Calculated properties

Q: What does hybrid DFT (HSE06) give for W on Ga's site with added H near the interface of amorphous Al2O3 on amorphous InGa3Zn2O8 (0.6 Å into the amorphous InGa3Zn2O8 from interface 1) (remark: one site in one model; the passivant doesn't stay bonded at the defect; this method missed its lab check)?
A: The A_iso(183W) of the atom with the highest spin population, q = +3 is 756.8 MHz.

Task: estimate the hybrid DFT (HSE06) result for W_In + H near the a-Al2O3/bixbyite-In2O3(001) interface (6.6 Å away from interface 1, within the bixbyite In2O3) (remark: one site in one model; the passivant doesn't stay bonded at the defect; this method missed its lab check).
Answer: A_iso(183W) of the atom with the highest spin population, q = +3 -114.3 MHz